DFT results

boron monoselenide (BSe), sheet, bilayer, 180° twist, Se on top of B by HSE06+D3 => a 3.218 Å, nearest-neighbor distance averaged over all atoms 1.894 Å, height difference Δz between the highest and lowest atoms 10.90 Å, interlayer separation d (center to center) 7.339 Å